First-principles data

- Sr₂Al₃Sn (space group R-3m, #166): DFT (r2SCAN) density of states N(E) averaged over approximately EF ± 0.2 eV 0.407 states/eV per atom, free-carrier plasma energy averaged over all directions 4.694 eV, bare in-plane plasma frequency ωp,ab 4.715 eV, unscreened plasma frequency along c 4.654 eV, ρ0λ averaged over transport directions 16.27 10⁻¹⁶ Ω m², resistivity–mean free path product in the basal plane 16.27 10⁻¹⁶ Ω m²
- TiPtS₂Se₂ (space group P-3m1, #164), at 3 GPa: r²SCAN+D3(BJ) density of states N(E) averaged over approximately EF ± 0.2 eV 0.183 states/eV per atom
- Ba2YTaO6 (space group I4/m): hybrid DFT (HSE06) V/N 15.0 Å³/atom
- NiC₂N₂SeS (space group Cm, #8), +1.5% [010] uniaxial strain: DFT-LDA net spin moment 0.29 μB per atom
- Mo₄GeSn₃ (space group P-43m, #215): DFT (r2SCAN) density of states N(E) averaged over approximately EF ± 0.2 eV 0.220 states/eV per atom, spin polarization near the Fermi level 13.26 %, maximum local spin moment 1.901 μ_B
- OsPSb (space group Pmn2₁, #31): DFT (PBEsol) (remark: doubtful) static dielectric constant κ 33.8
- InAl₃AsSb₃ (space group Cm, #8): hybrid DFT (HSE06) lowest ω_opt(Γ) (< 0 if imaginary) 43.77 cm^-1
- B₄PAsSb₂ (space group R3m, #160), [11-20] axis strained by +1%, remaining dimensions unchanged: DFT (r2SCAN) strain-induced change in total energy 1.295 meV/atom, uniaxial stress (tension positive) 2.666 GPa
- AgCd₂GaSe₄ (space group I-42m, #121): vdW-DF3-opt2 electron effective mass 0.04 m_e
- LaPdGe₂Sn (space group I4mm, #107): hybrid DFT (HSE06) lowest ω_opt(Γ) (< 0 if imaginary) 63.44 cm^-1
- BaCoSiO₆ (space group P312, #149), at the lattice parameters of BaIrSiO₆: LDA+U maximum local spin moment 1.765 μ_B
- BaTiAs₂S₈ (space group P-3, #147): DFT (r2SCAN) ΔEf -0.81 eV atom⁻¹
- BaCrF₆ (space group R-3m, #166), +0.5% (0001) biaxial strain: MVS net spin moment 0.25 μB per atom
- F (space group R-3m): rVV10 (remark: doubtful: two programs disagree under rVV10) V/N 14.2 Å³/atom
- HgZn₂SeTe₂ (space group Imm2, #44), +0.5% [010] uniaxial strain: HISS computed minimum direct band gap 1.431 eV, strain-induced change in total energy 0.143 meV/atom, uniaxial stress (tension positive) 0.323 GPa
- Sm₃YO₄Br₄ (space group I4mm, #107): hybrid DFT (HSE06) (remark: doubtful: it relaxed to a cell whose proportions differ from the given one's by over 8%) net spin moment 1.25 μB per atom